## Rb<sub>2</sub>Cr<sub>2</sub>UO<sub>10</sub> (space group P-1, triclinic)
r2SCAN meta-GGA results
incompressibility: 19 GPa

## Cu<sub>2</sub>Sb<sub>2</sub>S<sub>5</sub> (space group C2/m, monoclinic)
r2SCAN+rVV10 results
Drude plasma frequency: 2.39 eV
root mean square (RMS) electron velocity on the Fermi surface: 2.90 ×10⁵ m/s
figure of merit ρ<sub>0λ</sub>: 26.6 ×10⁻¹⁶ Ω m²
lowest plasma frequency ω<sub>p</sub>: 1.64 eV
max. plasma freq.: 3.09 eV
ρ<sub>0λ</sub> along the best axis: 16.0 ×10⁻¹⁶ Ω m²

## AgIn<sub>2</sub>Ga<sub>5</sub> (space group P2<sub>1</sub>/m, monoclinic)
r2SCAN meta-GGA results
mean atomic volume: 20 Å^3/atom

## Dy<sub>2</sub>(CO<sub>3</sub>)<sub>3</sub> (space group I2<sub>1</sub>3, cubic)
r2SCAN meta-GGA results
mean atomic volume: 13 Å^3/atom